First-principles data

formula & space group & functional & remark & result \\
\hline
triclinic Ge$_{3}$Se$_{5}$O & No. 1 & SevenNet-0 (machine-learned potential) & - & shear modulus (Hill average) 11.76 GPa; Young's modulus (Hill average) 30.52 GPa; highest zone-centre vibration of the computed cell 673.1 cm⁻¹; energy of mixing from GeO2 and GeSe2 in the P3121 structure 53.79 meV/atom; Poisson's ratio (Hill average) 0.298; longitudinal speed of sound in a polycrystal 3.067 km/s \\
Nb3Si5C8 & P3m1 & PET-OMAD-S (machine-learned potential) & - & shear modulus (Hill average) 75.06 GPa; Young's modulus (Hill average) 199.9 GPa; elastic constant C11 342.3 GPa; elastic constant C12 89.79 GPa; elastic constant C13 142.8 GPa; elastic constant C33 353.8 GPa \\
cubic ZnSr$_{2}$SeO$_{6}$ & No. 225 & MACE-MPA-0 (machine-learned potential) & - & shear modulus (Hill average) 71.18 GPa; Young's modulus (Hill average) 180.3 GPa; elastic constant C11 198.3 GPa; elastic constant C12 94.23 GPa; elastic constant C44 87.77 GPa; highest zone-centre vibration of the computed cell 650.3 cm⁻¹ \\
MgAsP & Pna21 & MACE-MPA-0 (machine-learned potential) & - & shear modulus (Hill average) 17.13 GPa; Young's modulus (Hill average) 46.60 GPa; energy of mixing from MgP2 and MgAs2 in the Pna21 structure 29.49 meV/atom; Poisson's ratio (Hill average) 0.360; longitudinal speed of sound in a polycrystal 5.240 km/s; transverse speed of sound in a polycrystal 2.450 km/s \\
Ag5Cu3 & C2/m & MEAM (force field) & - & shear modulus (Hill average) 43.26 GPa; Young's modulus (Hill average) 116.3 GPa; Poisson's ratio (Hill average) 0.345; longitudinal speed of sound in a polycrystal 4.225 km/s; transverse speed of sound in a polycrystal 2.057 km/s; elastic Debye temperature 280.1 K \\
trigonal BiGaCsH & No. 156 & MACE-MPA-0 (machine-learned potential) & - & shear modulus (Hill average) 11.65 GPa; Young's modulus (Hill average) 30.02 GPa; elastic constant C11 46.67 GPa; elastic constant C12 18.19 GPa; elastic constant C13 15.61 GPa; elastic constant C33 28.39 GPa \\
Ba2LaAcO4I2 & Amm2 & r²SCAN & - & shear modulus (Hill average) 18.30 GPa; Young's modulus (Hill average) 46.96 GPa; energy of mixing from BaAcO2I and BaLaO2I in the I4mm structure -0.938 meV/atom; Poisson's ratio (Hill average) 0.283; longitudinal speed of sound in a polycrystal 3.188 km/s; transverse speed of sound in a polycrystal 1.754 km/s \\
monoclinic Y$_{2}$SrBaO$_{5}$ & No. 8 & PBEsol & - & shear modulus (Hill average) 46.10 GPa; Young's modulus (Hill average) 121.5 GPa; highest zone-centre vibration of the computed cell 521.7 cm⁻¹; energy of mixing from Ba2Y2O5 and Sr2Y2O5 in the C2/m structure 7.887 meV/atom; Poisson's ratio (Hill average) 0.317; longitudinal speed of sound in a polycrystal 5.641 km/s \\
cubic ZnIrBa$_{2}$O$_{6}$ & No. 225 & PBEsol & not the ground state & shear modulus (Hill average) 60.75 GPa; Young's modulus (Hill average) 159.4 GPa; elastic constant C11 197.2 GPa; elastic constant C12 112.9 GPa; elastic constant C44 77.61 GPa; Poisson's ratio (Hill average) 0.312 \\
trigonal Zn$_{3}$HgS$_{3}$Te & No. 156 & PET-OMat-S (machine-learned potential) & - & shear modulus (Hill average) 22.69 GPa; Young's modulus (Hill average) 59.67 GPa; elastic constant C11 81.70 GPa; elastic constant C12 39.16 GPa; elastic constant C13 34.06 GPa; elastic constant C33 108.9 GPa \\
monoclinic Mg$_{6}$STe$_{5}$ & No. 12 & N12 & - & shear modulus (Hill average) 35.17 GPa; Young's modulus (Hill average) 85.82 GPa; highest zone-centre vibration of the computed cell 292.7 cm⁻¹; Poisson's ratio (Hill average) 0.220; longitudinal speed of sound in a polycrystal 4.557 km/s; transverse speed of sound in a polycrystal 2.730 km/s \\
rhombohedral Sn$_{3}$SiGe & No. 160 & PET-OMAD-S (machine-learned potential) & - & shear modulus (Hill average) 22.52 GPa; Young's modulus (Hill average) 58.59 GPa; elastic constant C11 82.89 GPa; elastic constant C12 32.91 GPa; elastic constant C13 29.50 GPa; elastic constant C33 91.87 GPa \\
rhombohedral Zn$_{2}$Cd$_{3}$S$_{2}$Te$_{3}$ & No. 160 & PET-MAD-S 1.6+D3(BJ) (machine-learned potential) & - & shear modulus (Hill average) 12.59 GPa; Young's modulus (Hill average) 34.81 GPa; elastic constant C11 72.16 GPa; elastic constant C12 36.03 GPa; elastic constant C13 34.04 GPa; elastic constant C33 91.97 GPa \\
Fr3KBr4 & Cmmm & PBEsol & - & shear modulus (Hill average) 5.67 GPa; Young's modulus (Hill average) 14.82 GPa; Poisson's ratio (Hill average) 0.306; longitudinal speed of sound in a polycrystal 2.090 km/s; transverse speed of sound in a polycrystal 1.105 km/s; elastic Debye temperature 102.7 K \\
monoclinic SnAuAs & No. 5 & PBEsol & - & shear modulus (Hill average) 23.18 GPa; Young's modulus (Hill average) 60.64 GPa; Poisson's ratio (Hill average) 0.308; longitudinal speed of sound in a polycrystal 3.058 km/s; transverse speed of sound in a polycrystal 1.610 km/s; elastic Debye temperature 185.3 K \\
Co6Mg3Al2Si & Immm & SevenNet-l3i5 (machine-learned potential) & - & shear modulus (Hill average) 62.24 GPa; Young's modulus (Hill average) 164.0 GPa; highest zone-centre vibration of the computed cell 343.3 cm⁻¹; energy of mixing from Co2MgSi and Co2MgAl in the Fm-3m structure -21.06 meV/atom; Poisson's ratio (Hill average) 0.318; longitudinal speed of sound in a polycrystal 6.338 km/s \\
Co3Cu5 & P2/m & SevenNet-l3i5 (machine-learned potential) & - & shear modulus (Hill average) 58.74 GPa; Young's modulus (Hill average) 160.5 GPa; highest zone-centre vibration of the computed cell 279.9 cm⁻¹; Poisson's ratio (Hill average) 0.366; longitudinal speed of sound in a polycrystal 5.566 km/s; transverse speed of sound in a polycrystal 2.558 km/s \\
tetragonal Ga$_{5}$Sc$_{3}$N$_{8}$ & No. 119 & MACE-MPA-0+D3(BJ) (machine-learned potential) & - & shear modulus (Hill average) 58.69 GPa; Young's modulus (Hill average) 155.5 GPa; highest zone-centre vibration of the computed cell 650.2 cm⁻¹; energy of mixing from ScN and GaN in the F-43m structure 81.76 meV/atom; Poisson's ratio (Hill average) 0.325; longitudinal speed of sound in a polycrystal 6.744 km/s \\
tetragonal VYSe$_{4}$ & No. 88 & r²SCAN & doubtful: the cell is unstable against strain in DFT & shear modulus (Hill average) 14.31 GPa; Young's modulus (Hill average) 39.85 GPa; elastic constant C11 96.60 GPa; elastic constant C12 53.19 GPa; elastic constant C13 46.68 GPa; elastic constant C33 77.40 GPa \\
AgHg2GaSe4 & I-42m & PBEsol & - & shear modulus (Hill average) 16.29 GPa; Young's modulus (Hill average) 44.52 GPa; elastic constant C11 69.40 GPa; elastic constant C12 49.67 GPa; elastic constant C13 49.15 GPa; elastic constant C33 65.96 GPa \\
trigonal PbNaCsF$_{6}$ & No. 149 & PBEsol & - & shear modulus (Hill average) 7.42 GPa; Young's modulus (Hill average) 19.65 GPa; elastic constant C11 31.91 GPa; elastic constant C12 17.87 GPa \\
orthorhombic HgMgTe$_{2}$ & No. 31 & PBEsol & - & shear modulus (Hill average) 12.65 GPa; Young's modulus (Hill average) 34.22 GPa; Poisson's ratio (Hill average) 0.353; longitudinal speed of sound in a polycrystal 3.079 km/s; transverse speed of sound in a polycrystal 1.468 km/s; elastic Debye temperature 151.8 K \\
monoclinic Pd$_{2}$Co$_{3}$Fe$_{2}$ & No. 12 & EAM (force field) & - & shear modulus (Hill average) 49.82 GPa; Young's modulus (Hill average) 136.0 GPa; highest zone-centre vibration of the computed cell 257.1 cm⁻¹; Poisson's ratio (Hill average) 0.365; longitudinal speed of sound in a polycrystal 4.958 km/s; transverse speed of sound in a polycrystal 2.284 km/s \\
Ca2Al3 & Fdd2 & PET-MAD-S 1.6 (machine-learned potential) & - & shear modulus (Hill average) 29.94 GPa; Young's modulus (Hill average) 73.03 GPa; Poisson's ratio (Hill average) 0.220; longitudinal speed of sound in a polycrystal 6.186 km/s; transverse speed of sound in a polycrystal 3.708 km/s; elastic Debye temperature 420.1 K \\